DFT results

## isolated In adatom at the B-type step (triangular microfacet) on Pd(111)
PBEsol results
remark: the program warned about an electronic state
first-neighbour Pd distance at the step foot: 2.67 angstrom
Bader atomic charge at the step foot: 0.59 e
magnitude of the Hirshfeld-partitioned spin moment at the step foot: 0.00 Bohr magnetons